compound, space group, method, remark, heat of formation [eV per atom]
Cd3Hg5S6Se2, "P3m1, no. 156", HSE06, -, -0.4
Nb5In, "P4/mmm, no. 123", HSE06, doubtful: it includes the strain energy of another functional's geometry, -0.1
Ag2Ga2TeS3, "C2, no. 5", LDA, doubtful: it includes the strain energy of another functional's geometry, -0.4
Hg2SnSiSb4, I-4, HSE06, -, 0.0